First-principles data

Ho3CuGeS7 [P63] by r²SCAN (remark: 4f moments left out) → net magnetic moment μ 0.00 μ_B/atom
V2TiO7 [Pa-3] by r2SCAN+U → net magnetic moment μ 0.00 μ_B/atom